rhombohedral Zn2Sr2BaGe2 in #166 | r2SCAN+rVV10 | magnetisation μ0M: 0.014 T | spin polarization at the Fermi level: -18 %
triclinic HgNa2RbF8 in #2 | r2SCAN | mean atomic volume: 16.5 A^3/atom